Computed values

A Si–Mg defect pair (SiGa–MgZn) in InGaZnO4 (IGZO) [P2/m, no. 10] (Ga and Zn ordered in rows, charge +1, atom: O with 1 Si at 1.63 Å, 1 Mg at 2.01 Å and 1 Zn at 2.05 Å, 1.6 Å from the defect) was studied in r²SCAN ΔSCF (remark: such values missed their lab check), where its O 1s BE shift referenced to the same crystallographic site in the pristine host equals 0.90 eV, its O 1s BE shift referenced to the mean over O sites in the pristine host equals 0.97 eV, its initial-state term of ΔEB(O 1s) (defective minus perfect crystal, same site) equals 0.29 eV and its final-state contribution to the O 1s core-level shift relative to the same site in the perfect crystal equals 0.61 eV.

A surface Si atom (bonded to 5 O; 2.0 Å below the adsorbate-free surface's top heavy atom) beside reacted CO2 (inserted into a surface Si-O bond) on dried non-crystalline SiO2 with strained, surface-exposed Si and free OH at an areal density of 1.4 nm⁻² (coverage = 0.69/nm2) was studied in HSE06 ΔSCF on r²SCAN+rVV10 geometries (remark: its lab check passed, but had no case like this; one small patch, and a learned potential made the glass; the surface is metastable, as it has a lower form; other products may be lower), where its Si 2p3/2 BE (vs. E_vac of the adsorbate-free surface, one-point calibration to experiment) equals 109.65 eV and its EB(Si 2p3/2) − EB(substrate Si 2p3/2) equals 0.80 eV.

Within RPBE ΔSCF on r²SCAN+rVV10 geometries, an F atom (bonded to Ru of the surface; one of 2 alike) of reacted SF6 (split into F3S (with no bond to the surface) and 3 × F (on Ru)) on 0.25 ML O(hcp)/Ru(0001)-(2×2) (coverage = 0.99/nm2) (remark: its lab check passed, but had no case like this; other products may be lower) is found to have a binding energy of the F 1s photoemission line (zero at the Fermi level, calibrated using one measured line) of 683.01 eV.

Within optB88-vdW//rev-vdW-DF2, the reaction Mo(C6H6)* + O* → Mo* + cyclo[CH(O)CHCHCHCHCH]* on Mo(321) (remark: this method puts whole depositions too far uphill) is found to have a surface reaction energy ΔE, each adsorbate in its own cell of 1.66 eV.

Within PBEsol ΔSCF on r²SCAN+rVV10 geometries, a Si atom (bonded to N and 3 C) of intact adsorbed SiMe3(NMe2) on hydroxylated (-111) surface of monoclinic ZrO2 with 4.5 bridging OH groups per nm² (coverage = 0.75/nm2) (remark: its lab check passed, but had no case like this; a bond of the surface opens) is found to have a Si 2p3/2 BE (vs. E_vac of the adsorbate-free surface, one-point calibration to experiment) of 105.58 eV.

the reaction HfH3(g) + e⁻ → HfH2⁺(g) + H⁻(g) + e⁻ was studied in PBE0-D3(BJ)//ωB97X-D3(BJ) (remark: not checked against measurements), where its Eth (thermochemical, 0 K) equals 9.55 eV.

w-Al0.67Sc0.33N:La with La at 12.5% of cation sites (fully relaxed, single Al26Sc16La6N48 SQS) was studied in DFT (PBEsol) (remark: the same calculation in HSE06 missed its lab check), where its theoretical bandgap energy (counting any defect levels) equals 2.40 eV.

GeH4 adsorbed on buckled-dimer p(2×2) phase of the clean (100) face of silicon (lateral cell area 1.18 nm², under 10 Pa of gas) was studied in transition-state theory on optB88-vdW//r²SCAN+rVV10 (remark: not checked against measurements), where its common logarithm of the fraction of sites occupied by the intact molecule at equilibrium at 250 °C, disregarding reactions equals -6.6.

Within PBE0-D3(BJ)/SMD//B3LYP-D4 with 12 explicit outer waters, the aqueous half-reaction [CoCl(H2O)5]²⁺ + e⁻ ⇌ [CoCl(H2O)5]⁺ (remark: the method's mean absolute error on like measurements is 0.19 V) is found to have a standard potential E° vs. SHE of 2.09 V.

Within r²SCAN with HSE06 band edges + a polaron self-interaction correction, a La substitutional on Hf (LaHf) in monoclinic hafnium oxide (remark: a charge may not be stable; such peaks were too low in GaN; this method missed its lab check on levels) is found to have a PL band maximum ħω_max for radiative capture of a CBM electron in charge state 0 of 3.66 eV.

HF2⁻-induced Si–N bond scission at the Si(OH)2-NH unit of the silicon nitride model ring Si(OH)2NH(SiH2NH)2 in water (associative pathway, 3 additional explicit waters, etchant concentration 1 mol/L) was studied in PBE0-D3(BJ)/SMD//B3LYP-D4 (remark: this method missed its lab check; the change with temperature is unreliable; ωB97M-V's Si-N barriers are far below those from measured etch rates), where its log10 of the per-bond transition state theory rate in s⁻¹ at 80 °C in 1 M etchant equals 1.6.

an extra Cu atom in borosilicate glass with four B to 15 Si (charge 0, mean over cells) was studied in DD-PBE0 on r²SCAN geometries (remark: not checked against measurements; the glass is a bond-switching model), where its Em for migration 10 Å away from the lowest-energy site equals 0.43 eV.

Within rev-vdW-DF2, CH3N(CH2)CH3(a) → CH3N(CH2)CH2(a) + H(a) on Al3Sc(111)-Al/Sc (remark: this method missed its lab check) is found to have a reaction barrier measured from the adsorbed reactant of 1.24 eV.

Within r²SCAN+rVV10, the reaction H2O(g) → OH* + H* (dissociative adsorption) at the two atoms of one dimer (bare Ge and bare Ge) on otherwise H-saturated Si(001)(2×1) (lateral cell area of 2.36 nm²) (remark: this method missed its lab check on barriers) is found to have an activation barrier relative to the adsorbed state of 0.66 eV, a transition-state energy relative to the separated reactants of 0.03 eV and an activation energy of the reverse reaction of 1.55 eV.

Within r²SCAN ΔSCF on r²SCAN+rVV10 geometries, a C atom (bonded to 3 H and N; one of 8 alike) of intact adsorbed Hf(NMe2)4 on bare (0001) β-Si3N4 (coverage = 0.67/nm2) (remark: its lab check passed, but had no case like this; the surface is metastable, as it has a lower form; partly dissociated, with a bond stretched by over 18%) is found to have a C 1s BE (vs. E_vac of the adsorbate-free surface, one-point calibration to experiment) of 291.22 eV.

Within ωB97M-V//ωB97X-D3(BJ), gaseous GeFCl (name: chlorofluorogermylene) is found to have a vertical ionization energy of 11.00 eV.

Within r²SCAN+rVV10, Ru4 cluster adsorbed on clean alpha-Al2O3(0001) (energetically preferred 3D or upright adsorption geometry) is found to have a d_min(Ru-Ru) in the cluster of 2.40 Å, a shortest adsorbate–O(surface) distance of 2.11 Å, a cluster net charge from Bader analysis of 0.00 e, a net Hirshfeld spin moment of the cluster of 8.0 Bohr magnetons and a binding energy of the cluster to the surface, relative to the free cluster in the same frozen geometry (positive if bound) of 4.82 eV.

the first intermediate in the aqueous cleavage of the Si-Si bond of SiH(SiH3)(OH)-SiH3 (a cluster model of silicon) by water (3 further explicit waters, in pure water, associative path; at this point: adduct) was studied in B3LYP-D4/C-PCM, where its internuclear distance of the scissile Si–Si bond to the leaving group equals 2.359 Å.